First-principles data

Mg2SnCdSe4 (C2/m), +1.5% biaxial strain in the (010) plane by GW (G0W0@PBEsol) → theoretical smallest direct gap 2.082 eV
WPt5 (P-62m) by PET-OMAD-S (machine-learned potential) (remark: without LO-TO splitting) → highest zone-center phonon frequency 187 cm-1